First-principles data

Crystal; Case; Theory; Remark; Quadrupole coupling C_Q of ⁷¹Ga [MHz]
amorphous InGaZnO4 of low density (5.24 g/cm³); "Ga atom (bonded to 4 O; 3.80 Å from the defect) at an O vacancy holding one H (charge -1; as H on metal; the missing O was bonded to 1 Ga and 2 Zn; nearest metals Zn at 1.3 Å, Zn at 1.6 Å, Ga at 1.7 Å, In at 3.1 Å and Zn at 3.5 Å)"; HSE06 on r2SCAN geometries; "such values missed their lab check; a learned potential made the glass; metals trap two of the electrons, and in HSE06 such forms are almost never as stable as charge +1"; -20.7